Within r²SCAN, an O atom (neighbours Zn at 1.98 Å (which has 4 O), In at 2.09 Å (4 O), In at 2.10 Å (5 O); 3.52 Å from the defect) at an O vacancy holding one H (charge 0; as H on metal; the missing O was bonded to 1 In, 1 Ga and 1 Zn; nearest metals Zn at 1.9 Å, In at 2.3 Å, Ga at 3.2 Å, In at 3.7 Å and In at 3.8 Å) in amorphous InGaZnO4 with a low mass density of 5.24 g cm⁻³ (remark: not checked against measurements; a learned potential made the glass; it may ionize in a larger cell; this form is never the stable one in HSE06) is found to have an isotropic ¹⁷O hyperfine coupling of -86.0 MHz, a principal ¹⁷O hyperfine value (smallest in size) of -83.0 MHz, a principal ¹⁷O hyperfine value (middle in size) of -84.0 MHz and a principal ¹⁷O hyperfine value (largest in size) of -90.0 MHz.